{"formula": "monoclinic SrFeN₂(010) surface", "sg": "P2₁/c, monoclinic", "case": "15.3 Å film", "xc": "PBEsol", "work function [eV]": 2.66}
{"formula": "orthorhombic WIr₂Al₈(001) surface", "sg": "Immm, orthorhombic", "case": "16.5 Å film", "xc": "HSEsol+SOC", "work function [eV]": 4.91}
{"formula": "orthorhombic Ag₅Al(010) surface", "sg": "Cmmm, orthorhombic", "case": "12.1 Å film", "xc": "PBEsol", "work function [eV]": 4.32}
{"formula": "Bi2Sb2Se3Te3", "case": "As substituting for Se (3-fold site) in a sheet, 1 in 6", "xc": "HSE06", "remark": "doubtful", "work function [eV]": 5.49}
{"formula": "trigonal HfCo₂P₂(112̄0) surface", "sg": "P3̄m1, trigonal", "case": "12.7 Å film", "xc": "rMS-RPBEl", "work function [eV]": 4.26}
{"formula": "tetragonal WIr₂In(110) surface", "sg": "P4/mmm, tetragonal", "case": "4.0 Å film", "xc": "r2SCAN+SOC", "work function [eV]": 4.69}
{"formula": "HfTaSe2Te2", "sg": "P2/m", "case": "sheet, 1 layer", "xc": "HSE06+D3(BJ)", "remark": "doubtful", "work function [eV]": 4.61}
{"formula": "Sc3HfC2S2", "sg": "P3m1", "case": "(11-20) surface, 5.1 Å film", "xc": "HISS", "work function [eV]": 2.84}
{"formula": "Zr4N", "case": "(110) film, about 11 Å thick, with Sn for the outermost Zr", "xc": "PBEsol", "work function [eV]": 4.71}
{"formula": "IrPt", "sg": "R-3m", "case": "(10-11) surface, 9.5 Å film", "xc": "optB88-vdW", "work function [eV]": 5.46}
{"formula": "Sc2AgGa2", "sg": "C2/m", "case": "(010) surface, 6.3 Å film", "xc": "PBEsol", "work function [eV]": 4.09}
{"formula": "rhombohedral SrNiCuSi(112̄0) surface", "sg": "R3m, rhombohedral", "case": "4.0 Å film", "xc": "optPBE-vdW", "work function [eV]": 3.54}